Calculated properties

When Sm5Zn4In in P4/mmm is calculated with DFT-r2SCAN (remark: 4f moments left out; the magnetic order is undecided), the magnetic moment is 0.03 μB/atom.